Calculated properties

According to DFT (LDA), Li₆S₂Se (I4/mmm) has a volume of 16 Å³/atom.